Relaxed structures from a DFT study of interstitial O near the interface of Al2O3 on GaN(0001)

They can include metastable forms and reference structures, such as a clean host or a free molecule. Learned potentials proposed many of the starting structures, and made any amorphous part.

A periodic cell (Al52Ga75H4N75O80), relaxed in r2SCAN:
286
Lattice="11.4785 0 0 -0.4415 11.47 0 -0.3313 -0.3754 23.6772" pbc="T T T"
N 7.865 5.478 0.047
N 0.799 10.07 0.041
N 8.742 2.439 0.1
N 2.532 3.983 0.086
N 6.543 0.161 0.234
N 0.338 1.674 0.192
N 10.955 4.762 0.159
N 4.76 6.246 0.183
N 6.975 8.545 0.163
N 3.927 9.353 0.209
N 1.695 7.045 0.261
N 10.049 7.822 0.284
N 9.164 10.88 0.28
Ga 5.157 1.468 0.668
Ga 2.158 2.176 0.707
Ga 7.356 3.719 0.671
Ga 2.552 10.608 0.745
Ga 8.303 0.719 0.845
Ga 10.471 2.986 0.778
Ga 4.317 4.449 0.753
Ga 1.234 5.226 0.807
Ga 9.578 5.997 0.807
Ga 6.566 6.74 0.779
Ga 3.491 7.561 0.82
Ga 0.344 8.339 0.83
Ga 5.685 9.819 0.84
Ga 10.973 11.323 0.795
Ga 8.697 9.074 0.882
N 5.18 1.44 2.66
N 2.107 2.198 2.675
N 10.496 2.965 2.725
N 7.391 3.723 2.672
N 4.305 4.484 2.715
N 1.227 5.258 2.747
N 6.529 6.783 2.736
N 2.538 10.619 2.709
N 10.951 11.373 2.738
N 8.284 0.69 2.772
N 9.607 6.013 2.755
N 3.437 7.558 2.757
N 0.351 8.325 2.766
N 8.722 9.09 2.806
N 5.65 9.854 2.771
Ga 3.428 0.934 3.34
Ga 5.636 3.211 3.333
Ga 6.503 0.187 3.364
Ga 0.349 1.695 3.358
Ga 8.72 2.482 3.369
Ga 2.547 3.972 3.361
Ga 10.938 4.746 3.38
Ga 7.835 5.493 3.359
Ga 4.76 6.267 3.356
Ga 1.671 7.041 3.388
Ga 10.055 7.801 3.385
Ga 6.955 8.565 3.402
Ga 3.867 9.354 3.366
Ga 0.792 10.109 3.394
Ga 9.175 10.884 3.39
N 6.505 0.191 5.312
N 3.413 0.944 5.3
N 0.337 1.704 5.315
N 8.727 2.479 5.324
N 5.632 3.229 5.295
N 2.531 3.989 5.318
N 10.932 4.754 5.333
N 7.834 5.518 5.311
N 4.747 6.291 5.309
N 1.654 7.046 5.334
N 10.048 7.811 5.334
N 6.95 8.591 5.343
N 3.854 9.362 5.316
N 0.772 10.113 5.337
N 9.169 10.891 5.338
Ga 5.174 1.455 5.948
Ga 4.303 4.504 5.929
Ga 6.516 6.798 5.945
Ga 3.422 7.572 5.941
Ga 5.62 9.879 5.947
Ga 11.377 -0.073 5.974
Ga 8.272 0.693 5.954
Ga 2.094 2.211 5.971
Ga 10.495 2.973 5.974
Ga 7.393 3.742 5.954
Ga 1.213 5.265 5.978
Ga 9.598 6.025 5.954
Ga 0.333 8.326 5.968
Ga 8.728 9.099 5.955
Ga 2.534 10.637 5.963
N -0.098 -0.069 7.927
N 8.266 0.695 7.905
N 5.157 1.468 7.896
N 2.08 2.224 7.934
N 10.498 2.975 7.936
N 7.393 3.751 7.906
N 4.294 4.523 7.876
N 1.198 5.276 7.945
N 9.586 6.027 7.903
N 6.515 6.824 7.89
N 3.41 7.587 7.888
N 0.325 8.328 7.917
N 8.731 9.109 7.902
N 5.607 9.902 7.893
N 2.517 10.648 7.911
Ga 8.722 2.471 8.545
Ga 5.615 3.248 8.513
Ga 2.547 4.006 8.549
Ga 7.82 5.542 8.548
Ga 4.742 6.313 8.488
Ga 10.035 7.804 8.537
Ga 6.942 8.632 8.495
Ga 3.844 9.375 8.526
Ga 9.165 10.903 8.538
Ga 6.49 0.217 8.552
Ga 3.404 0.953 8.573
Ga 0.329 1.698 8.609
Ga 10.894 4.77 8.578
Ga 1.658 7.071 8.552
Ga 0.766 10.105 8.569
N 5.61 3.272 10.446
N 4.742 6.338 10.416
N 6.932 8.688 10.428
N 6.463 0.268 10.503
N 3.377 0.957 10.532
N 8.73 2.482 10.49
N 2.567 4.025 10.516
N 7.783 5.557 10.509
N 1.67 7.069 10.522
N 10.016 7.785 10.478
N 3.825 9.39 10.467
N 0.762 10.061 10.524
N 9.176 10.917 10.476
N 0.324 1.683 10.605
N 10.866 4.785 10.557
Ga 8.72 9.136 11.006
Ga 7.376 3.744 11.056
Ga 4.352 4.576 11.08
Ga 1.202 5.282 11.054
Ga 6.472 6.891 11.051
Ga 3.45 7.608 11.087
Ga 5.59 9.95 11.077
Ga 2.503 10.63 11.15
Ga -0.112 -0.147 11.209
Ga 8.258 0.692 11.171
Ga 5.127 1.534 11.172
Ga 2.1 2.255 11.183
Ga 10.467 2.976 11.155
Ga 9.513 6.058 11.236
Ga 0.292 8.273 11.159
H 8.304 0.61 12.703
O 6.484 7.405 12.823
O 8.932 9.002 12.845
O 7.33 3.393 12.886
O 4.764 4.769 12.933
O 1.09 5.231 12.896
O 3.79 7.51 12.912
O 5.237 10.035 12.89
O 4.802 1.914 12.97
O 1.86 2.558 13.023
O 0.085 7.931 13.007
O -0.356 10.826 13.016
O 2.492 10.823 13.029
O 10.436 3.11 13.098
O 8.971 6.157 13.084
Al 8.049 7.69 13.616
Al 5.626 3.306 13.76
Al 0.565 3.743 13.807
Al 5.201 8.431 13.813
Al 8.76 2.957 13.895
Al 4.026 6.064 13.926
Al 10.419 9.267 13.874
Al 0.886 6.671 14.043
Al 4.079 10.986 13.974
Al 1.098 11.187 14.163
Al 2.879 2.401 14.496
O 8.686 1.378 14.737
Al 9.373 5.78 14.819
O 2.474 6.104 14.833
O 6.908 8.661 14.834
O -0.247 5.409 14.917
O 5.589 0.462 15.038
O 4.177 3.542 15.025
O 9.577 7.661 14.995
O 4.152 9.455 14.996
O 0.467 9.592 14.983
O 3.116 0.693 15.1
O 5.066 6.884 15.078
O 9.384 10.28 15.14
O 0.461 0.718 15.196
O 6.709 3.016 15.246
O 9.031 4.086 15.186
O 1.383 3.127 15.343
O 1.083 8.301 15.279
Al 10.163 0.524 15.352
Al 7.06 1.217 15.605
O 7.563 5.989 15.67
Al 7.903 9.711 15.89
Al 6.502 7.349 16.113
Al 7.526 4.268 16.318
Al 4.555 0.792 16.521
Al 0.658 1.984 16.636
Al 2.595 6.331 16.567
O 7.29 11.162 16.568
Al -0.152 5.158 16.721
Al 4.101 9.13 16.693
O 10.353 1.503 16.802
Al 4.445 3.845 16.763
Al 9.567 7.703 16.819
O 7.978 8.361 17.047
O 9.776 5.973 17.068
O 0.905 6.498 17.091
O 2.837 7.985 17.086
Al 1.046 8.46 17.109
O 6.173 1.469 17.229
O 3.819 2.277 17.276
O 5.987 4.499 17.395
O 5.423 8.093 17.378
O 0.053 3.599 17.517
O 3.3 5.039 17.483
O 10.794 8.762 17.466
O 4.014 10.724 17.49
O 8.594 3.887 17.782
Al 9.603 2.488 18.037
Al 7.177 0.401 18.106
O 1.544 1.318 18.084
O 1.588 9.659 18.465
O 8.545 1.206 18.757
Al 9.094 5.46 18.775
Al 3.259 2.248 18.954
Al 1.555 -0.153 19.13
Al 5.107 7.67 19.075
Al 5.914 4.628 19.227
Al 10.251 9.171 19.173
O 9.69 7.25 19.293
O 5.945 10.815 19.272
O -0.608 10.927 19.263
Al 0.323 3.478 19.418
O 2.136 3.613 19.397
Al 2.985 5.239 19.426
O 4.677 6.007 19.43
O 8.694 10.11 19.355
Al 4.141 10.639 19.404
O 10.63 2.164 19.483
O 10.743 4.972 19.475
O 3.819 8.812 19.53
O 3.396 0.539 19.591
O 1.734 6.585 19.572
Al 9.913 0.458 19.653
O 4.787 3.267 19.654
O 7.553 5.204 19.732
Al 2.026 8.386 19.751
Al -0.145 6.642 19.937
Al 7.132 9.681 19.879
O 6.533 8.083 19.953
O 0.182 8.468 20.153
O 1.156 11.129 21.113
O 6.741 2.073 21.322
O 0.539 3.602 21.342
O 3.095 5.071 21.328
O 9.351 0.614 21.392
O 4.018 10.63 21.366
O 3.414 2.24 21.55
Al 5.238 2.912 21.547
O 5.82 4.741 21.527
O 2.09 8.621 21.547
O 8.98 3.835 21.589
O 7.252 9.75 21.65
Al 3.158 0.422 21.678
Al 7.614 5.108 21.669
O 10.831 6.274 21.651
O 10.031 9.245 21.73
O 8.023 6.891 21.758
O 4.864 7.615 21.773
Al 0.498 9.556 21.773
Al 8.358 2.108 21.885
Al 2.246 3.597 21.875
Al 6.654 8.054 21.902
Al 10.619 4.486 21.969
Al 4.505 5.871 22.005
Al 3.719 8.997 22.034
Al 9.637 7.502 22.123
Al 8.781 10.468 22.138
H -0.018 1.282 22.847
H 6.242 -0.25 22.89
H 1.358 6.696 22.919
N 5.263 2.847 23.643
N 3.086 0.492 23.655

A periodic cell (Al52Ga75H4N75O80), relaxed in r2SCAN:
286
Lattice="11.4785 0 0 -0.4415 11.47 0 -0.3313 -0.3754 23.6772" pbc="T T T"
N 7.865 5.497 0.042
N 0.798 10.089 0.036
N 8.743 2.457 0.111
N 2.528 4.008 0.094
N 10.956 4.789 0.12
N 6.541 0.173 0.231
N 0.339 1.69 0.19
N 4.751 6.265 0.161
N 6.964 8.553 0.155
N 3.907 9.366 0.192
N 1.686 7.064 0.251
N 10.048 7.833 0.297
N 9.158 10.887 0.291
Ga 5.161 1.485 0.673
Ga 2.159 2.196 0.705
Ga 7.359 3.738 0.674
Ga 2.546 10.629 0.743
Ga 8.303 0.733 0.849
Ga 10.477 3.012 0.765
Ga 4.316 4.472 0.753
Ga 1.222 5.247 0.803
Ga 9.578 6.004 0.804
Ga 6.556 6.748 0.771
Ga 3.484 7.571 0.815
Ga 0.345 8.36 0.833
Ga 5.672 9.829 0.826
Ga 10.97 11.338 0.796
Ga 8.686 9.082 0.888
N 5.184 1.446 2.662
N 2.11 2.206 2.674
N 10.501 2.977 2.717
N 7.395 3.732 2.674
N 4.307 4.495 2.714
N 1.225 5.268 2.744
N 6.528 6.789 2.731
N 2.539 10.626 2.707
N 10.953 11.378 2.738
N 8.287 0.696 2.776
N 9.611 6.018 2.754
N 3.436 7.564 2.752
N 0.353 8.334 2.768
N 8.721 9.093 2.809
N 5.648 9.858 2.761
Ga 3.43 0.94 3.339
Ga 5.639 3.22 3.329
Ga 6.506 0.189 3.362
Ga 0.35 1.702 3.354
Ga 8.726 2.489 3.366
Ga 2.547 3.982 3.356
Ga 10.94 4.752 3.386
Ga 7.838 5.502 3.359
Ga 4.761 6.277 3.358
Ga 1.672 7.048 3.391
Ga 10.057 7.806 3.388
Ga 6.954 8.57 3.403
Ga 3.867 9.36 3.366
Ga 0.794 10.116 3.4
Ga 9.178 10.887 3.393
N 6.513 0.184 5.311
N 3.418 0.94 5.298
N 0.34 1.697 5.311
N 8.735 2.474 5.322
N 5.638 3.229 5.29
N 2.535 3.99 5.315
N 10.938 4.751 5.34
N 7.842 5.519 5.312
N 4.754 6.294 5.312
N 1.659 7.046 5.338
N 10.057 7.81 5.337
N 6.961 8.589 5.345
N 3.859 9.359 5.316
N 0.777 10.109 5.343
N 9.18 10.883 5.341
Ga 5.182 1.451 5.938
Ga 7.401 3.74 5.948
Ga 4.309 4.503 5.924
Ga 3.426 7.571 5.947
Ga 5.627 9.871 5.948
Ga 11.384 -0.079 5.986
Ga 8.284 0.684 5.952
Ga 2.095 2.207 5.962
Ga 10.503 2.965 5.976
Ga 1.22 5.265 5.984
Ga 9.605 6.026 5.961
Ga 6.525 6.798 5.952
Ga 0.338 8.323 5.982
Ga 8.739 9.094 5.97
Ga 2.538 10.632 5.967
N -0.086 -0.086 7.941
N 8.286 0.673 7.903
N 5.17 1.455 7.883
N 2.081 2.21 7.919
N 10.509 2.954 7.938
N 7.405 3.741 7.899
N 4.305 4.515 7.871
N 9.598 6.024 7.911
N 6.533 6.818 7.899
N 3.418 7.579 7.896
N 0.336 8.314 7.934
N 8.754 9.093 7.921
N 5.618 9.882 7.893
N 2.521 10.636 7.916
N 1.208 5.268 7.956
Ga 6.507 0.199 8.531
Ga 8.727 2.453 8.536
Ga 5.626 3.236 8.496
Ga 2.558 3.982 8.536
Ga 4.757 6.307 8.486
Ga 6.964 8.628 8.513
Ga 3.851 9.37 8.534
Ga 3.41 0.948 8.554
Ga 0.342 1.675 8.626
Ga 10.895 4.752 8.57
Ga 7.836 5.528 8.551
Ga 1.67 7.065 8.572
Ga 10.055 7.79 8.581
Ga 0.772 10.088 8.596
Ga 9.184 10.884 8.57
N 5.618 3.253 10.432
N 4.768 6.33 10.413
N 6.963 8.689 10.447
N 6.487 0.245 10.472
N 3.388 0.963 10.5
N 8.726 2.455 10.475
N 2.583 3.984 10.497
N 10.865 4.748 10.541
N 7.806 5.531 10.515
N 10.054 7.754 10.535
N 3.826 9.391 10.475
N 9.201 10.892 10.514
N 0.339 1.644 10.63
N 1.692 7.046 10.559
N 0.769 10.027 10.554
Ga 4.359 4.562 11.049
Ga 1.212 5.232 10.99
Ga 6.511 6.878 11.037
Ga 5.151 1.504 11.101
Ga 10.462 2.935 11.131
Ga 7.38 3.72 11.053
Ga 3.482 7.605 11.099
Ga 8.758 9.116 11.087
Ga 5.595 9.947 11.081
Ga 8.268 0.669 11.169
Ga 2.108 2.228 11.223
Ga 0.324 8.249 11.245
Ga 2.497 10.648 11.153
Ga 9.53 6.018 11.271
Ga -0.533 11.28 11.289
H 8.285 0.604 12.703
O 1.067 5.079 12.815
O 6.626 7.4 12.798
O 7.288 3.341 12.873
O 4.736 4.694 12.898
O 3.941 7.513 12.9
O 9.086 8.961 12.911
O 5.211 10.074 12.895
O 4.901 1.702 12.958
O 2.43 11.085 12.968
O 1.83 2.553 13.068
O 10.367 3.023 13.063
O 9.039 6.111 13.134
O -0.305 10.74 13.085
O 0.235 7.89 13.158
Al 5.59 3.229 13.749
Al 8.185 7.659 13.662
Al 5.385 8.403 13.719
Al 4.511 -0.131 13.793
Al 0.451 3.66 13.78
Al 8.709 2.899 13.885
Al 4.059 6.039 13.91
Al 0.841 6.415 13.936
Al 10.566 9.225 14.068
Al 1.094 11.189 14.257
Al 2.729 2.506 14.616
O 2.443 6.201 14.735
O 8.65 1.331 14.754
O -0.297 5.245 14.802
O 7.033 8.565 14.838
Al 9.345 5.726 14.928
O 4.11 3.587 14.995
O 3.492 9.951 14.953
O 5.562 0.487 15.076
O 5.133 6.729 15.067
O 9.672 7.613 15.095
O 0.401 0.833 15.155
O 3.05 0.862 15.178
O 6.647 2.982 15.237
O 8.989 4 15.19
O 4.784 9.281 15.197
O 0.677 9.679 15.211
O 9.431 10.244 15.219
Al 10.132 0.498 15.37
O 1.262 3.228 15.403
Al 7.044 1.18 15.639
O 7.568 5.932 15.686
Al 7.953 9.632 15.954
Al 6.491 7.287 16.132
Al 7.476 4.215 16.306
Al 4.511 0.846 16.517
Al 2.454 6.479 16.493
Al -0.132 5.013 16.605
O 7.275 11.096 16.592
Al 0.584 1.964 16.658
Al 4.383 3.969 16.726
O 2.582 8.209 16.838
Al 4.053 9.184 16.773
O 10.308 1.402 16.866
O 0.79 6.42 16.893
Al 0.996 9.144 16.858
O 9.769 5.812 16.963
Al 9.634 7.598 17.009
O 7.984 8.269 17.095
O 6.176 1.464 17.252
O 3.83 2.381 17.29
O 5.946 4.524 17.389
O 3.265 5.213 17.416
O 5.322 8.001 17.393
O 10.8 8.878 17.422
O -0.067 3.524 17.544
O 4.003 10.793 17.534
O 8.517 3.815 17.787
Al 7.164 0.376 18.114
O 1.516 1.375 18.089
Al 9.585 2.462 18.053
O 1.57 9.866 18.459
Al 9.075 5.36 18.698
O 8.508 1.198 18.798
Al 3.321 2.334 18.98
O 9.711 7.219 19.002
Al 5.08 7.663 19.1
Al 10.283 9.297 19.098
Al 1.54 -0.017 19.202
Al 5.905 4.634 19.215
O 2.133 3.676 19.337
O 5.93 10.801 19.292
O -0.619 11.013 19.297
Al 0.311 3.469 19.415
Al 2.928 5.319 19.372
O 3.756 8.824 19.42
O 8.697 10.113 19.362
Al 4.115 10.678 19.405
O 10.589 2.179 19.534
O 10.707 4.954 19.488
O 4.649 5.999 19.459
O 1.681 6.646 19.461
O 3.39 0.622 19.627
Al 1.948 8.453 19.641
Al 9.877 0.491 19.693
O 4.816 3.268 19.685
O 7.547 5.21 19.715
Al -0.186 6.669 19.821
Al 7.132 9.676 19.876
O 6.512 8.086 19.959
O 0.122 8.509 20.075
O 1.577 -0.278 21.14
O 0.547 3.624 21.326
O 3.039 5.134 21.308
O 3.98 10.629 21.34
O 9.334 0.622 21.426
O 6.733 2.078 21.353
O 5.814 4.768 21.538
O 2.045 8.655 21.466
O 3.406 2.295 21.569
Al 5.244 2.938 21.568
O 8.966 3.853 21.586
O 10.8 6.33 21.568
O 7.254 9.752 21.647
Al 3.157 0.467 21.681
Al 7.611 5.13 21.654
O 8.031 6.917 21.737
O 4.83 7.646 21.743
O 10.036 9.261 21.75
Al 0.478 9.592 21.762
Al 8.353 2.127 21.898
Al 2.239 3.647 21.888
Al 10.611 4.526 21.91
Al 6.639 8.066 21.897
Al 4.479 5.895 21.971
Al 3.665 9.005 22.017
Al 9.636 7.527 22.149
Al 8.774 10.473 22.152
H -0.013 1.293 22.846
H 6.246 -0.23 22.887
H 1.348 6.713 22.908
N 3.092 0.514 23.655
N 5.263 2.867 23.654

A periodic cell (Al52Ga75H4N75O80, charge +1, net moment 1 μB), relaxed in r2SCAN:
286
Lattice="11.4785 0 0 -0.4415 11.47 0 -0.3313 -0.3754 23.6772" pbc="T T T"
N 7.871 5.494 0.042
N 0.812 10.081 0.021
N 8.75 2.454 0.11
N 2.534 4.007 0.099
N 10.961 4.787 0.125
N 4.758 6.27 0.149
N 6.549 0.171 0.233
N 0.348 1.686 0.189
N 1.693 7.06 0.249
N 6.966 8.55 0.151
N 3.914 9.36 0.202
N 10.056 7.831 0.293
N 9.171 10.883 0.295
Ga 5.17 1.484 0.679
Ga 2.168 2.192 0.709
Ga 7.367 3.735 0.679
Ga 10.483 3.008 0.768
Ga 4.324 4.473 0.753
Ga 1.228 5.244 0.81
Ga 9.583 6.003 0.808
Ga 6.562 6.744 0.773
Ga 3.488 7.563 0.822
Ga 0.352 8.357 0.833
Ga 5.682 9.83 0.836
Ga 2.55 10.628 0.751
Ga 10.983 11.334 0.797
Ga 8.313 0.73 0.853
Ga 8.694 9.079 0.889
N 5.189 1.446 2.664
N 2.118 2.204 2.675
N 10.506 2.976 2.718
N 7.4 3.732 2.675
N 4.313 4.497 2.712
N 1.23 5.268 2.747
N 6.532 6.789 2.73
N 2.544 10.625 2.708
N 10.961 11.376 2.737
N 8.293 0.694 2.778
N 9.615 6.018 2.755
N 3.441 7.563 2.755
N 0.359 8.334 2.766
N 8.725 9.091 2.808
N 5.653 9.858 2.765
Ga 3.436 0.939 3.344
Ga 5.644 3.22 3.332
Ga 6.512 0.189 3.367
Ga 0.356 1.701 3.355
Ga 8.731 2.488 3.369
Ga 2.553 3.982 3.357
Ga 10.944 4.752 3.388
Ga 7.842 5.502 3.361
Ga 4.767 6.277 3.363
Ga 1.675 7.048 3.394
Ga 10.062 7.806 3.389
Ga 6.96 8.569 3.406
Ga 3.871 9.359 3.369
Ga 0.799 10.115 3.403
Ga 9.184 10.886 3.394
N 6.515 0.186 5.315
N 3.422 0.941 5.303
N 0.343 1.699 5.311
N 8.738 2.475 5.325
N 5.64 3.23 5.294
N 2.539 3.991 5.316
N 10.94 4.753 5.341
N 7.844 5.522 5.314
N 4.757 6.296 5.316
N 1.662 7.048 5.341
N 10.059 7.812 5.338
N 6.963 8.59 5.347
N 3.862 9.36 5.319
N 0.781 10.11 5.345
N 9.182 10.884 5.342
Ga 5.186 1.453 5.942
Ga 7.404 3.742 5.948
Ga 4.312 4.505 5.925
Ga 11.386 -0.077 5.984
Ga 8.286 0.686 5.954
Ga 2.099 2.209 5.961
Ga 10.505 2.967 5.975
Ga 1.222 5.266 5.983
Ga 9.607 6.028 5.96
Ga 6.527 6.801 5.954
Ga 3.429 7.573 5.95
Ga 0.34 8.324 5.98
Ga 8.741 9.096 5.971
Ga 5.63 9.872 5.95
Ga 2.542 10.633 5.969
N -0.086 -0.083 7.94
N 8.284 0.676 7.907
N 5.174 1.458 7.893
N 2.083 2.215 7.92
N 10.509 2.958 7.939
N 7.405 3.746 7.901
N 4.306 4.521 7.874
N 9.598 6.028 7.911
N 6.532 6.824 7.903
N 3.418 7.585 7.902
N 0.335 8.317 7.934
N 8.751 9.097 7.924
N 5.618 9.885 7.897
N 2.524 10.638 7.922
N 1.209 5.271 7.957
Ga 6.508 0.195 8.538
Ga 8.727 2.457 8.533
Ga 5.628 3.244 8.493
Ga 2.559 3.987 8.533
Ga 7.836 5.534 8.548
Ga 4.757 6.312 8.487
Ga 6.962 8.633 8.518
Ga 3.856 9.374 8.538
Ga 3.41 0.952 8.551
Ga 0.343 1.679 8.619
Ga 10.895 4.756 8.566
Ga 1.668 7.068 8.567
Ga 10.053 7.794 8.576
Ga 0.772 10.091 8.588
Ga 9.183 10.888 8.564
N 5.618 3.265 10.436
N 4.766 6.339 10.419
N 6.484 0.236 10.491
N 3.389 0.97 10.505
N 8.723 2.46 10.475
N 2.583 3.991 10.498
N 10.863 4.754 10.543
N 7.802 5.539 10.514
N 10.05 7.762 10.533
N 6.957 8.696 10.458
N 3.831 9.397 10.487
N 9.197 10.898 10.511
N 0.34 1.651 10.627
N 1.687 7.05 10.557
N 0.767 10.033 10.55
Ga 7.384 3.73 11.048
Ga 4.356 4.574 11.047
Ga 1.209 5.237 10.985
Ga 6.509 6.884 11.04
Ga 5.156 1.515 11.074
Ga 10.461 2.941 11.122
Ga 3.472 7.608 11.093
Ga 8.755 9.123 11.08
Ga 5.592 9.941 11.116
Ga 2.494 10.65 11.137
Ga 8.27 0.675 11.168
Ga 2.105 2.238 11.216
Ga 0.32 8.253 11.232
Ga 9.525 6.026 11.261
Ga -0.537 11.288 11.269
H 8.285 0.616 12.703
O 1.08 5.078 12.817
O 6.61 7.413 12.807
O 7.291 3.355 12.874
O 4.736 4.715 12.906
O 3.902 7.525 12.905
O 9.066 8.976 12.91
O 4.928 1.705 12.957
O 5.181 10.061 12.959
O 2.444 11.075 12.967
O 1.84 2.55 13.074
O 10.373 3.019 13.061
O 9.021 6.125 13.123
O -0.311 10.745 13.072
O 0.22 7.894 13.156
Al 4.534 -0.02 13.719
Al 5.603 3.257 13.741
Al 8.166 7.675 13.659
Al 5.363 8.38 13.748
Al 0.454 3.658 13.773
Al 8.717 2.891 13.871
Al 4.028 6.051 13.913
Al 0.824 6.414 13.927
Al 10.554 9.227 14.043
Al 1.078 11.197 14.223
Al 2.731 2.526 14.625
O 8.656 1.327 14.75
O -0.317 5.249 14.791
O 2.42 6.213 14.757
Al 9.319 5.726 14.903
O 6.96 8.627 14.852
O 4.108 3.62 14.996
O 5.118 6.84 15.027
O 3.446 10.029 14.989
O 5.578 0.404 15.085
O 0.416 0.834 15.149
O 3.106 0.875 15.147
O 9.634 7.617 15.086
O 6.633 2.957 15.233
O 8.978 3.995 15.18
O 0.691 9.688 15.191
O 9.44 10.242 15.21
O 4.394 9.155 15.301
Al 10.14 0.496 15.36
O 1.258 3.231 15.408
Al 7.053 1.16 15.629
O 7.525 5.917 15.638
Al 7.965 9.637 15.953
Al 6.513 7.294 16.132
Al 7.472 4.2 16.299
Al 4.533 0.848 16.521
Al 2.385 6.446 16.52
Al -0.19 4.98 16.593
O 7.291 11.095 16.597
Al 0.58 1.954 16.659
Al 4.38 3.97 16.734
O 10.313 1.371 16.868
O 9.718 5.804 16.943
O 0.737 6.362 16.943
O 2.505 8.183 16.861
Al 0.97 9.189 16.852
Al 9.635 7.591 17.011
O 7.979 8.254 17.071
Al 4.008 9.057 17.148
O 6.181 1.452 17.242
O 3.834 2.377 17.282
O 5.948 4.515 17.385
O 3.271 5.22 17.419
O 5.363 7.914 17.424
O 10.789 8.892 17.409
O -0.106 3.496 17.535
O 4.013 10.792 17.529
O 8.512 3.799 17.78
Al 9.605 2.46 18.046
Al 7.186 0.384 18.114
O 1.526 1.369 18.079
O 1.578 9.886 18.447
Al 9.067 5.35 18.692
O 8.519 1.21 18.803
Al 3.321 2.337 18.975
O 9.717 7.225 18.98
Al 10.279 9.292 19.1
Al 1.539 -0.008 19.208
Al 5.918 4.601 19.218
Al 5.143 7.605 19.156
O 3.789 8.822 19.212
O 2.128 3.674 19.317
O 8.697 10.121 19.34
O 5.942 10.813 19.29
O -0.614 11.006 19.302
Al 0.309 3.474 19.419
Al 2.931 5.309 19.381
Al 4.137 10.725 19.417
O 10.605 2.172 19.536
O 10.707 4.956 19.459
O 4.663 5.966 19.476
O 1.7 6.645 19.454
O 3.398 0.633 19.626
Al 1.945 8.45 19.604
Al 9.886 0.493 19.695
O 4.818 3.25 19.681
O 7.548 5.208 19.71
Al -0.18 6.661 19.801
Al 7.145 9.699 19.893
O 6.561 8.097 19.969
O 0.134 8.503 20.055
O 1.587 -0.276 21.134
O 6.737 2.07 21.349
O 0.552 3.636 21.32
O 3.041 5.125 21.304
O 3.984 10.602 21.306
O 9.343 0.619 21.425
O 2.086 8.669 21.41
O 5.821 4.758 21.537
O 3.407 2.294 21.571
Al 5.25 2.931 21.582
O 8.973 3.851 21.583
O 10.805 6.325 21.551
Al 3.161 0.468 21.687
Al 7.617 5.125 21.666
O 8.04 6.913 21.738
O 4.827 7.654 21.684
O 10.046 9.257 21.731
Al 0.492 9.589 21.748
O 7.264 9.764 21.658
Al 8.358 2.124 21.899
Al 2.24 3.644 21.9
Al 10.616 4.525 21.923
Al 6.658 8.072 21.907
Al 4.485 5.889 21.962
Al 3.673 9.004 22.048
Al 9.648 7.523 22.146
Al 8.792 10.475 22.16
H -0.005 1.291 22.845
H 6.262 -0.23 22.889
H 1.354 6.7 22.906
N 3.104 0.506 23.651
N 5.269 2.865 23.654
